Calculated properties

Compound	Space group	Case	Theory	Remark	Result
Ba2SnBi2	Ibam	-	r2SCAN meta-GGA	-	formation energy -0.76 eV per atom
In5As3S3	Pmm2	+3.6% biaxial strain in the (010) plane, other dimensions held	HSE06 hybrid DFT	-	calculated band gap 0.92 eV
Zr₂Ti₂CrN₅	Cm, monoclinic	parallel (FM) spin order	DFT (PBEsol)	-	net magnetic moment 0.21 μB per atom
FeNiAs	P-62m, hexagonal	-	WC	not the ground state	formation energy -0.16 eV per atom
CO₂	P4₂/mnm, tetragonal	at 4 GPa	HSE06+D3	doubtful: two programs disagree under rev-vdW-DF2	calculated smallest direct gap 9.256 eV
InGa3AsSb3	P3m1	on the lattice of InGa3PSb3	DFT (PBEsol)	-	density of states within about 0.2 eV of the Fermi level 0.071 states/eV per atom
MgZrSc₅Sn	Amm2, orthorhombic	-	r2SCAN meta-GGA	-	density of states within about 0.2 eV of the Fermi level 1.536 states/eV per atom
FeNb₂Ga₂	P4/mbm, tetragonal	-	r2SCAN meta-GGA	-	volume 15.7 Å³ per atom